Simulation summary

We ran HSE06 on LuInSc2Tl4Se8 in C2/m (remark: doubtful: it includes the strain energy of another functional's geometry) and found that its energy of mixing from LuScTl2Se4 and InScTl2Se4 in the P2/m structure is 5.633 meV/atom.